1. hexagonal Cu₂SbTe₂ (space group No. 194): r2SCAN+rVV10 density of states at the Fermi energy 0.43 per eV per atom
2. tetragonal Ir₄Sr₂GeSb₃ (space group No. 115): DFT-r2SCAN density of states at the Fermi energy 0.40 per eV per atom
3. monoclinic In₂Rh₂Ba (space group No. 12): DFT-r2SCAN density of states at the Fermi energy 0.32 per eV per atom
4. hexagonal AuNb₄C₂Sb (space group No. 187): DFT-r2SCAN density of states at the Fermi energy 0.35 per eV per atom
5. rhombohedral TaHfCN (space group No. 160): DFT-r2SCAN density of states at the Fermi energy 0.29 per eV per atom
6. tetragonal RhO (space group No. 131): DFT-r2SCAN density of states at the Fermi energy 0.60 per eV per atom
7. tetragonal AlZnCo₂ (space group No. 123): DFT-r2SCAN density of states at the Fermi energy 0.44 per eV per atom
8. Ag4Bi3InS8 (space group R-3m): DFT-r2SCAN density of states at the Fermi energy 0.041 per eV per atom
9. monoclinic Au₂La₆S (space group No. 14): DFT-r2SCAN density of states at the Fermi energy 0.94 per eV per atom
10. Mg6Ir (space group Cmcm): DFT-r2SCAN density of states at the Fermi energy 0.44 per eV per atom
11. orthorhombic Zn₃CuPd (space group No. 62): DFT-r2SCAN density of states at the Fermi energy 0.26 per eV per atom
12. tetragonal SnPt₂Pu₂ (space group No. 127): DFT-r2SCAN density of states at the Fermi energy 1.18 per eV per atom
13. tetragonal In₃TiHf₄ (space group No. 123): DFT-r2SCAN density of states at the Fermi energy 0.90 per eV per atom
14. orthorhombic Ag₆HfY (space group No. 25): DFT-r2SCAN density of states at the Fermi energy 0.45 per eV per atom
15. orthorhombic W₄Sc₂Si₅ (space group No. 72): DFT-r2SCAN density of states at the Fermi energy 0.43 per eV per atom
16. monoclinic AlCa₃Si₃ (space group No. 12): DFT-r2SCAN density of states at the Fermi energy 0.26 per eV per atom
17. WMoNi2 (space group Pm): DFT-r2SCAN density of states at the Fermi energy 0.87 per eV per atom
18. rhombohedral Sn₂Au₄CuSr (space group No. 166): DFT-r2SCAN density of states at the Fermi energy 0.27 per eV per atom
19. tetragonal Ir₄LaSrGe₄ (space group No. 123): DFT-r2SCAN density of states at the Fermi energy 0.38 per eV per atom
20. orthorhombic Ga₂AgBaGe (space group No. 44): DFT-r2SCAN density of states at the Fermi energy 0.28 per eV per atom
21. orthorhombic HfSc₄Y (space group No. 38): DFT-r2SCAN density of states at the Fermi energy 1.20 per eV per atom
22. hexagonal Zn₃Ba₄Si₅ (space group No. 187): DFT-r2SCAN density of states at the Fermi energy 0.39 per eV per atom
23. Ni2Bi3 (space group R-3c): DFT-r2SCAN density of states at the Fermi energy 0.55 per eV per atom
24. hexagonal PdCaSb (space group No. 187): DFT-r2SCAN density of states at the Fermi energy 0.34 per eV per atom